{"compound": "the aqueous cleavage of the Si-Si bond of SiH2(OH)-Si(SiH3)3 (a cluster model of silicon) by OH⁻", "system": "3 further explicit waters, etchant at 1 mol/L, associative path", "method": "ωB97M-V/C-PCM//B3LYP-D4", "remark": "this method missed its lab check", "Gibbs energy of the reactant complex relative to the separated reactants (25 °C) [kJ/mol]": -18.2, "Gibbs energy of the first transition state relative to the separated reactants (Si-O forms, 25 °C) [kJ/mol]": 36.2, "Gibbs energy of the first intermediate relative to the separated reactants (adduct, 25 °C) [kJ/mol]": -5.4, "Gibbs energy of the second intermediate relative to the separated reactants (with the bond broken and a new group on the center, 25 °C) [kJ/mol]": -55.3, "Gibbs energy of the third transition state relative to the separated reactants (H transfer, 25 °C) [kJ/mol]": -27.4, "Gibbs energy of the product complex relative to the separated reactants (25 °C) [kJ/mol]": -91.8}
{"compound": "SiH2(SiH3)-H + HF (Si-H cleavage in water, Si cluster model)", "system": "direct reaction in 1 M etchant without forming an adduct, 3 extra explicit solvent waters", "method": "ωB97M-V/SMD//B3LYP-D4", "remark": "this method missed its lab check", "Gibbs energy of the reactant complex relative to the separated reactants (25 °C) [kJ/mol]": 28.1, "Gibbs energy of the transition state relative to the separated reactants (Si-F forms, Si-H breaks and 4 H transfers, 25 °C) [kJ/mol]": 89.5, "Gibbs energy of the product complex relative to the separated reactants (25 °C) [kJ/mol]": -41.2}
{"compound": "oxidation of the Si–Si bond in the silicon cluster model SiHF2-SiH3 by HO2⁻ in aqueous solution", "system": "1 M etchant, +3 explicit H2O, multi-step oxidation", "method": "PBE0-D3(BJ)/SMD//B3LYP-D4", "remark": "this method missed its lab check", "Gibbs energy of the reactant complex relative to the separated reactants (25 °C) [kJ/mol]": 23.4, "Gibbs energy of the first intermediate relative to the separated reactants (adduct, 25 °C) [kJ/mol]": 8.6, "Gibbs energy of the second transition state relative to the separated reactants (Si-O forms and Si-O breaks, 25 °C) [kJ/mol]": 26.9, "Gibbs energy of the second intermediate relative to the separated reactants (with the bond whole, 25 °C) [kJ/mol]": 9.6, "Gibbs energy of the third intermediate relative to the separated reactants (adduct, 25 °C) [kJ/mol]": -46.1, "Gibbs energy of the fourth transition state relative to the separated reactants (Si-O forms, Si-Si breaks and O-O breaks, 25 °C) [kJ/mol]": -18.9}
{"compound": "Si-O bond breaking by OH⁻(aq) in SiO2 modeled as a SiF3-OSi(OH)3 cluster", "system": "associative pathway, 3 additional explicit waters, etchant concentration 1 mol/L", "method": "PBE0-D3(BJ)/SMD//B3LYP-D4", "remark": "this method missed its lab check", "Gibbs energy of the reactant complex relative to the separated reactants (25 °C) [kJ/mol]": -25.6, "Gibbs energy of the first intermediate relative to the separated reactants (adduct, 25 °C) [kJ/mol]": -83.2, "Gibbs energy of the second transition state relative to the separated reactants (Si-O forms, 25 °C) [kJ/mol]": -41.4, "Gibbs energy of the second intermediate relative to the separated reactants (adduct, 25 °C) [kJ/mol]": -48.0, "Gibbs energy of the third transition state relative to the separated reactants (Si-O breaks and 3 H transfers, 25 °C) [kJ/mol]": -14.4, "Gibbs energy of the product complex relative to the separated reactants (25 °C) [kJ/mol]": -74.7}
{"compound": "the aqueous oxidation of the Si-H bond of Si(NH2)3-H (a cluster model of hydrogen-rich nitride or polysilazane) by peracetic acid", "system": "3 further explicit waters, etchant at 1 mol/L, multistep oxidation", "method": "r2SCAN-D4/SMD//B3LYP-D4", "remark": "this method missed its lab check", "Gibbs energy of the reactant complex relative to the separated reactants (25 °C) [kJ/mol]": 6.0, "Gibbs energy of the intermediate relative to the separated reactants (adduct, 25 °C) [kJ/mol]": -31.6, "Gibbs energy of the second transition state relative to the separated reactants (H-O forms, Si-H breaks and O-O breaks, 25 °C) [kJ/mol]": -20.6, "Gibbs energy of the product complex relative to the separated reactants (25 °C) [kJ/mol]": -519.6}
{"compound": "Ga–O bond cleavage in Ga(OH)2(H2O)-OGa(OH)2(H2O) (a cluster model of Ga2O3) by HF in aqueous solution", "system": "3 additional explicit waters, etchant concentration 1 mol/L, via initial coordination of the entering group to the metal", "method": "PBE0-D3(BJ)/SMD//B3LYP-D4", "remark": "this method missed its lab check; includes the metal's uptake of water; the metal may hold too few waters; forms with a further bridge, which can be much lower, were left out", "Gibbs energy of the reactant complex relative to the separated reactants (25 °C) [kJ/mol]": -14.2, "Gibbs energy of the first transition state relative to the separated reactants (Ga-F forms, 25 °C) [kJ/mol]": 17.9, "Gibbs energy of the intermediate relative to the separated reactants (with the bond whole and a new group other than water on the metal, 25 °C) [kJ/mol]": -29.1, "Gibbs energy of the second transition state relative to the separated reactants (Ga-O breaks, 25 °C) [kJ/mol]": 6.7, "Gibbs energy of the product complex relative to the separated reactants (25 °C) [kJ/mol]": -21.1}
{"compound": "rupture of the Si–N linkage of Si(NHSiH3)2(NH2)–NH2 (a molecular model of silicon nitride) by HF and H3O⁺ acting together in water", "system": "with 3 extra water molecules treated explicitly, 1 mol L⁻¹ preassembled etchant, via an associative pathway", "method": "DLPNO-CCSD(T)/CBS//B3LYP-D4 plus ωB97M-V/SMD solvation", "remark": "this method missed its lab check", "Gibbs energy of the reactant complex relative to the separated reactants (25 °C) [kJ/mol]": -23.6, "Gibbs energy of the first transition state relative to the separated reactants (Si-F forms and 2 H transfers, 25 °C) [kJ/mol]": -8.8, "Gibbs energy of the first intermediate relative to the separated reactants (adduct, 25 °C) [kJ/mol]": -57.7, "Gibbs energy of the second intermediate relative to the separated reactants (adduct, 25 °C) [kJ/mol]": -108.4, "Gibbs energy of the product complex relative to the separated reactants (25 °C) [kJ/mol]": -161.3}
{"compound": "Hf–O bond cleavage in Hf(OH)2F-OHf(OH)3 (a cluster model of HfO2) by H3PO4 in aqueous solution", "system": "3 additional explicit waters, etchant concentration 1 mol/L, via initial coordination of the entering group to the metal", "method": "r2SCAN-D4/SMD//B3LYP-D4", "remark": "this method missed its lab check; includes the metal's uptake of water; the metal may hold too few waters; forms with a further bridge, which can be much lower, were left out", "Gibbs energy of the reactant complex relative to the separated reactants (25 °C) [kJ/mol]": -103.5, "Gibbs energy of the first transition state relative to the separated reactants (Hf-O forms, 25 °C) [kJ/mol]": -85.4, "Gibbs energy of the first intermediate relative to the separated reactants (with the bond whole and a new group other than water on the metal, 25 °C) [kJ/mol]": -136.3, "Gibbs energy of the second intermediate relative to the separated reactants (with the bond whole and a new group other than water on the metal, 25 °C) [kJ/mol]": -81.6, "Gibbs energy of the third transition state relative to the separated reactants (Hf-O breaks, 25 °C) [kJ/mol]": -67.6, "Gibbs energy of the product complex relative to the separated reactants (25 °C) [kJ/mol]": -93.6}
{"compound": "breaking of the Si-O bond in a cluster model of SiO2, Si(OH)3-OSiH3, by H3PO4 with H3O⁺ participation in the aqueous phase", "system": "with 3 extra water molecules treated explicitly, 1 mol L⁻¹ preassembled etchant, via an associative pathway", "method": "ωB97M-V/SMD//B3LYP-D4", "remark": "this method missed its lab check", "Gibbs energy of the reactant complex relative to the separated reactants (25 °C) [kJ/mol]": 12.3, "Gibbs energy of the first transition state relative to the separated reactants (Si-O forms and 2 H transfers, 25 °C) [kJ/mol]": 60.3, "Gibbs energy of the first intermediate relative to the separated reactants (adduct, 25 °C) [kJ/mol]": 46.9, "Gibbs energy of the second transition state relative to the separated reactants (H transfer, 25 °C) [kJ/mol]": 67.2, "Gibbs energy of the second intermediate relative to the separated reactants (adduct, 25 °C) [kJ/mol]": 59.8, "Gibbs energy of the third transition state relative to the separated reactants (Si-O breaks and H transfer, 25 °C) [kJ/mol]": 63.3}
{"compound": "H2O2-induced Ti–N bond breaking without O–O dissociation at an oxidized titanium nitride surface in water (cluster model: Ti(OH)3-NHTi(OH)3)", "system": "3 additional explicit waters, etchant concentration 1 mol/L, via initial coordination of the entering group to the metal", "method": "LC-ωPBE-D3(BJ)/SMD//B3LYP-D4", "remark": "this method missed its lab check; includes the metal's uptake of water; the metal may hold too few waters; forms with a further bridge, which can be much lower, were left out", "Gibbs energy of the reactant complex relative to the separated reactants (25 °C) [kJ/mol]": -7.1, "Gibbs energy of the first transition state relative to the separated reactants (Ti-O forms, 25 °C) [kJ/mol]": 4.2, "Gibbs energy of the first intermediate relative to the separated reactants (with the bond whole and a new group other than water on the metal, 25 °C) [kJ/mol]": -7.5, "Gibbs energy of the second transition state relative to the separated reactants (H transfer, 25 °C) [kJ/mol]": 10.3, "Gibbs energy of the second intermediate relative to the separated reactants (with the bond whole and a new group other than water on the metal, 25 °C) [kJ/mol]": -8.4, "Gibbs energy of the third intermediate relative to the separated reactants (with the bond whole and a new group other than water on the metal, 25 °C) [kJ/mol]": -56.5}
{"compound": "Si-H bond cleavage in Si(GeH3)(SiH3)(OH)-H (SiGe cluster model) by aqueous HF", "system": "associative pathway, 3 additional explicit waters, etchant concentration 1 mol/L", "method": "ωB97M-V/SMD//B3LYP-D4", "remark": "this method missed its lab check", "Gibbs energy of the reactant complex relative to the separated reactants (25 °C) [kJ/mol]": 22.4, "Gibbs energy of the first transition state relative to the separated reactants (Si-F forms and 2 H transfers, 25 °C) [kJ/mol]": 58.3, "Gibbs energy of the intermediate relative to the separated reactants (adduct, 25 °C) [kJ/mol]": 49.3, "Gibbs energy of the second transition state relative to the separated reactants (Si-H breaks and H transfer, 25 °C) [kJ/mol]": 68.0, "Gibbs energy of the product complex relative to the separated reactants (25 °C) [kJ/mol]": -71.9}
{"compound": "the aqueous cleavage of the Si-Si bond of SiH2(SiH3)-SiH3 (a cluster model of silicon) by water (helped by F⁻)", "system": "3 further explicit waters, etchant at 1 mol/L, direct path with no adduct", "method": "LC-ωPBE-D3(BJ)/SMD//B3LYP-D4", "remark": "this method missed its lab check", "Gibbs energy of the reactant complex relative to the separated reactants (25 °C) [kJ/mol]": 29.7, "Gibbs energy of the intermediate relative to the separated reactants (with the bond broken and a new group on the center, 25 °C) [kJ/mol]": 115.8, "Gibbs energy of the second transition state relative to the separated reactants (H transfer, 25 °C) [kJ/mol]": 117.5, "Gibbs energy of the product complex relative to the separated reactants (25 °C) [kJ/mol]": -27.8}
{"compound": "HF2⁻-mediated cleavage of the Ge-O bond of GeH3-OH in water", "system": "associative pathway, 3 additional explicit waters, etchant concentration 1 mol/L", "method": "ωB97M-V/SMD//B3LYP-D4", "remark": "this method missed its lab check", "Gibbs energy of the reactant complex relative to the separated reactants (25 °C) [kJ/mol]": 18.8, "Gibbs energy of the intermediate relative to the separated reactants (adduct, 25 °C) [kJ/mol]": 19.8, "Gibbs energy of the product complex relative to the separated reactants (25 °C) [kJ/mol]": 7.0}
{"compound": "Si-H cleavage reaction between the OH⁻ anion and SiGe in aqueous media (cluster model: Si(GeH3)(OH)2-H)", "system": "associative pathway, 3 additional explicit waters, etchant concentration 1 mol/L", "method": "ωB97M-V/SMD//B3LYP-D4", "remark": "this method missed its lab check", "Gibbs energy of the reactant complex relative to the separated reactants (25 °C) [kJ/mol]": -10.7, "Gibbs energy of the first transition state relative to the separated reactants (Si-O forms, 25 °C) [kJ/mol]": 36.9, "Gibbs energy of the intermediate relative to the separated reactants (adduct, 25 °C) [kJ/mol]": 2.2, "Gibbs energy of the second transition state relative to the separated reactants (Si-H breaks and H transfer, 25 °C) [kJ/mol]": 35.0, "Gibbs energy of the product complex relative to the separated reactants (25 °C) [kJ/mol]": -100.4}
{"compound": "water attack that cleaves the Hf–N bond of the oxidized hafnium nitride surface model Hf(OH)3-NHHf(OH)3 in an aqueous medium", "system": "hydrolysis in pure water, 3 additional explicit water molecules", "method": "PBE0-D3(BJ)/SMD//B3LYP-D4", "remark": "this method missed its lab check; includes the metal's uptake of water; the metal may hold too few waters; forms with a further bridge, which can be much lower, were left out", "Gibbs energy of the reactant complex relative to the separated reactants (25 °C) [kJ/mol]": -128.0, "Gibbs energy of the transition state relative to the separated reactants (Hf-N breaks, 25 °C) [kJ/mol]": -82.1, "Gibbs energy of the product complex relative to the separated reactants (25 °C) [kJ/mol]": -176.6}
{"compound": "the aqueous oxidation of the Si-Si bond of Si(OSiH3)(SiH3)(OH)-SiH3 (a cluster model of silicon with oxygen) by HO2⁻", "system": "3 further explicit waters, etchant at 1 mol/L, multistep oxidation", "method": "r2SCAN-D4/SMD//B3LYP-D4", "remark": "this method missed its lab check", "Gibbs energy of the reactant complex relative to the separated reactants (25 °C) [kJ/mol]": -22.0, "Gibbs energy of the first transition state relative to the separated reactants (Si-O forms, 25 °C) [kJ/mol]": 10.0, "Gibbs energy of the intermediate relative to the separated reactants (adduct, 25 °C) [kJ/mol]": -11.9, "Gibbs energy of the second transition state relative to the separated reactants (Si-O forms, Si-Si breaks, O-O breaks and H transfer, 25 °C) [kJ/mol]": -18.8, "Gibbs energy of the product complex relative to the separated reactants (25 °C) [kJ/mol]": -555.9}